1. SiC: 4H-SiC with 2 N added and 3 C removed, in charge state +2, structure 46e29c: PBEsol energy from the start -0.33 eV
2. Rh5AuZn4 [P4/mmm, no. 123], (001)-oriented surface: learned potential, on a structure that it relaxed and DFT didn't adsorption energy of N by a learned potential, on a structure that it relaxed and DFT didn't -0.13 eV, adsorption energy of O by a learned potential, on a structure that it relaxed and DFT didn't 1.20 eV, adsorption energy of N less that of O by a learned potential, on a structure that it relaxed and DFT didn't -1.33 eV